First-principles data

At the DD-PBE0 on HSE06 geometries level, the vacancy–tungsten complex (V_In–W_In) in indium gallium zinc oxide (#10) (Ga and Zn ordered in rows, charge +2, spin 1, on the In site with 6 O at a mean 2.19 Å and the In site with 6 O at a mean 2.19 Å, about C2 symmetry, nucleus: Zn with 5 O at 1.95 to 2.18 Å, 2.04 Å from the atom with the most spin, mean of 2 alike) (remark: the isotropic part lacks core polarization) shows an a_iso(⁶⁷Zn) of -10.0 MHz and a ⁶⁷Zn anisotropic hyperfine constant b (A∥ = a + 2b) of 1.28 MHz. According to PBEsol on HSE06 geometries, an antimony dopant on a zinc site in wurtzite zinc monoxide (charge +2, spin 1/2, about C3v symmetry, nucleus: Zn with 4 O at 1.96 to 2.05 Å, 5.16 Å from the atom with the most spin) (remark: this charge is never the stable one; the isotropic part lacks core polarization) has an a_iso(⁶⁷Zn) of 2.58 MHz and a ⁶⁷Zn anisotropic hyperfine constant b (A∥ = a + 2b) of 0.35 MHz.